DFT results

compound  space group  theory  remark  formation energy [eV/atom]
ScNbCS  R3m, rhombohedral  DFT-PBEsol  -  -1.17
TaNb2N3  C2/m, monoclinic  r²SCAN+rVV10  doubtful: it includes the strain energy of another functional's geometry  -1.41
SnGe4Si  P21, monoclinic  DFT-PBEsol  -  0.04
μ-phase Ta7Fe6  -  DFT-PBE  doubtful: it includes the strain energy of another functional's geometry  -0.15
TiZrCu  I4mm  DFT (r2SCAN)  -  -0.12
Cu3Sb2P4  P-43m, cubic  MACE-MPA-0 (machine-learned potential)  -  0.29
iron telluride  F-43m, cubic  LAK  not the ground state; doubtful: it includes the strain energy of another functional's geometry  0.43
Ba3HfZr2O9  Cmmm, orthorhombic  DFT (LDA)  doubtful: it includes the strain energy of another functional's geometry  -3.73
ordered Ba0.5Sr0.5NbO3  Fm-3m, cubic  SevenNet-l3i5 (machine-learned potential)  -  -2.76
Si2HfMo2N5  R3m, rhombohedral  DFT (r2SCAN)  doubtful: it includes the strain energy of another functional's geometry  -0.56
HoCoGa4  Cmcm  DFT-PBE  -  -0.49
TiTaAl2  Pmmm, orthorhombic  SevenNet-l3i5 (machine-learned potential)  -  -0.35
CuBaGaF6  P312, trigonal  DFT-PBEsol  doubtful: it includes the strain energy of another functional's geometry  -2.64
Cs6OCl4  R-3c, rhombohedral  LAK  doubtful: it includes the strain energy of another functional's geometry  -2.01
Ba2SrNiP3  Cmce, orthorhombic  DFT-PBE  -  -0.85
Li4SiCS6  C2, monoclinic  optB88-vdW  doubtful: it includes the strain energy of another functional's geometry  -0.88
ordered Sn0.25Ge0.75Se  Pm, monoclinic  DFT (LDA)  doubtful: it includes the strain energy of another functional's geometry  -0.24
MoSeTe  P-6m2, hexagonal  PET-OMAD-S (machine-learned potential)  doubtful: it includes the strain energy of another functional's geometry  -0.45
HfZr6VN8  P2/m, monoclinic  DFT-PBEsol  -  -1.85
ordered Hf0.375Zr0.125Ti0.5Si  Pm, monoclinic  PET-OMat-S (machine-learned potential)  -  -0.79
ordered In0.5Ga0.5S0.5Se0.5  Pm, monoclinic  SevenNet-l3i5+D3(BJ) (machine-learned potential)  -  -0.58
Sc2PI3  P4/mmm, tetragonal  BLYP  -  -1.07
CoZr3Ni2Si3  P3m1, trigonal  SevenNet-0 (machine-learned potential)  doubtful: it relaxed to a cell whose proportions differ from the given one's by over 8%  -0.50
MoReS4  Cm, monoclinic  optB88-vdW  -  -0.78